{"compound": "Al₂Ru(101̄0) surface", "space_group": "P3̄m1", "system": "d_slab = 14.8 Å", "method": "PBE", "remark": "doubtful", "electronic density of states near the Fermi level (within about 0.2 eV) [states/eV per atom]": 0.589}
{"compound": "In₂SSe", "space_group": "R3m", "system": "nanosheet, layer count 1", "method": "LDA", "remark": "doubtful", "ionization energy [eV]": 6.47}
{"compound": "PdNiGeSi", "space_group": "Pmn21", "system": "(100) surface, 3.5 Å film", "method": "PBE", "mean nearest-neighbour distance [Å]": 2.274, "film thickness (nucleus to nucleus) [Å]": 2.218, "minimum distance between any two atoms [Å]": 2.196}
{"compound": "AlInSb₂", "space_group": "P3m1", "method": "PBE", "computed largest gap near EF [eV]": 0.445, "computed HOMO-LUMO gap [eV]": 0.445}
{"compound": "S₂TiV(0 1 0) surface", "space_group": "Pmc2₁", "system": "d_slab = 17.4 Å", "method": "LDA", "electronic density of states near the Fermi level (within about 0.2 eV) [states/eV per atom]": 0.665}
{"compound": "AgAlSSe", "space_group": "Cc", "system": "(010) surface, 12.5 Å film", "method": "PBE0@PBE", "computed VBM–CBM gap [eV]": 3.41}
{"compound": "CuI", "space_group": "P3m1", "system": "sheet, 2 layers", "method": "PBE+D3(BJ)", "ionization energy [eV]": 4.67, "measured": "CuI (F-43m): ionisation energy 6 eV (photoemission threshold)"}
{"compound": "AsGa₂InP₂", "space_group": "P3m1", "system": "substitutional nitrogen on the phosphorus site (N_{P}) (next to 4 Ga), 1/8 substitution", "method": "PBEsol", "substitutional energy [eV]": 1.37}
{"compound": "scandium aluminate (ScAlO₃)", "space_group": "R3c", "system": "(112̄0) surface, d_slab = 7.6 Å", "method": "SevenNet-l3i5 (machine-learned potential)", "specific surface energy [J/m^2]": 1.43}
{"compound": "SiGe", "space_group": "Pmna", "system": "P substituting for Ge, under -3% of biaxial strain in the (001) plane, 25% P", "method": "r2SCAN", "computed largest gap near EF [eV]": 0.481, "computed HOMO-LUMO gap [eV]": 0.000, "measured": "Si0.5Ge0.5 (alloy, amorphous): optical gap 1.45 eV (film, hydrogenated a-Si,Ge:H, about 50 at.% Ge, glow discharge, Tauc plot)"}
{"compound": "PSnSr", "space_group": "P4/nmm", "method": "PBEsol", "electronic density of states near the Fermi level (within about 0.2 eV) [states/eV per atom]": 0.268}
{"compound": "zirconium nitride bromide (ZrNBr)", "space_group": "Pmmn", "system": "nanosheet, 3-layer-thick film", "method": "r2SCAN+D3(BJ)", "cleaving energy [J/m^2]": 0.24}